First-principles data

## SrCaGa2N2 (P4mm), at 300 K
r²SCAN results
force from third-order IFCs as % of that from second-order IFCs at classical thermal displacements: 18
four-phonon share of heat-carrying phonon scattering in per cent: 23
coherences' conductivity κC as a percentage of total lattice thermal conductivity: 5

## half-Heusler PbPdZr, at a temperature of 300 K
r²SCAN results
force from third-order IFCs as % of that from second-order IFCs at classical thermal displacements: 15
four-phonon share of heat-carrying phonon scattering in per cent: 4
coherences' conductivity κC as a percentage of total lattice thermal conductivity: 0.00

## AgPdRhO4 (Imma), at 300 K
r²SCAN results
force from third-order IFCs as % of that from second-order IFCs at classical thermal displacements: 14
four-phonon share of heat-carrying phonon scattering in per cent: 6
coherences' conductivity κC as a percentage of total lattice thermal conductivity: 5

## CrFeZnO4 (Imma), at a temperature of 600 K
r2SCAN+U results
force from third-order IFCs as % of that from second-order IFCs at classical thermal displacements: 22
four-phonon share of heat-carrying phonon scattering in per cent: 9
coherences' conductivity κC as a percentage of total lattice thermal conductivity: 5